First-principles data

- rock-salt CdS (space group Fm-3m), V substituting for Cd, 12.5% V: PBEsol total magnetic moment per cell 2.906 μB, largest on-site spin moment 2.428 μB
- rhombohedral InCoF6 (space group R-3), Pb_{In}, 1 of 4 replaced: r2SCAN+rVV10 total magnetic moment per cell 15 μB, largest on-site spin moment 3.114 μB
- In7GaAsSb7 (space group P1), neutral In vacancy (site 1 of 7), 48-atom cell: AM05 (remark: doubtful) total magnetic moment per cell 0.161 μB, largest on-site spin moment 0.023 μB
- Ba2F2BrI (space group P4mm), neutral H interstitial, 24-atom cell: MS-B86bl total magnetic moment per cell 1 μB
- orthorhombic ZnGeN2 (space group Pna21), Nb substituting for Zn, 1 in 8: PBEsol (remark: doubtful: the moment doesn't fit the electron count, so bands are partly filled on this k-mesh) total magnetic moment per cell 1.819 μB, largest on-site spin moment 0.860 μB
- orthorhombic BaIn2Te4 (space group Cccm), Sb_{Te} (site 1 of 2), 1 of 16 replaced: SOGGA total magnetic moment per cell 1.003 μB, largest on-site spin moment 0.263 μB
- β-B3Si, vanadium-on-silicon substitution (site 1 of 2), 1 of 8 replaced: PBEsol total magnetic moment per cell 1 μB, largest on-site spin moment 0.672 μB
- trigonal SbTeCl (space group P3m1), Vac_{Cl}^×, 27-site supercell: vdW-DF-C09 (remark: doubtful) total magnetic moment per cell 0.237 μB, largest on-site spin moment 0.039 μB
- tetragonal K2GeCl6 (space group I4/m), H_{i}^×, 36-site supercell: PBEsol (remark: doubtful: the moment doesn't fit the electron count, so bands are partly filled on this k-mesh) total magnetic moment per cell 0.750 μB, largest on-site spin moment 0.156 μB
- rhombohedral BiGaO3 (space group R-3), N_{O}, 1 of 24 replaced: vdW-DF2 (remark: doubtful: it relaxed to a cell whose proportions differ from the given one's by over 8%) total magnetic moment per cell 1 μB, largest on-site spin moment 0.546 μB
- monoclinic Na3Tl2Br5 (space group C2/m), Vac_{Br}^× (4-fold site), 30-site supercell: BEEF-vdW total magnetic moment per cell 1 μB, largest on-site spin moment 0.075 μB
- tetragonal zinc gallium sulfide (space group P-42m), As_{S}, 1 of 16 replaced: PBEsol total magnetic moment per cell 1 μB, largest on-site spin moment 0.349 μB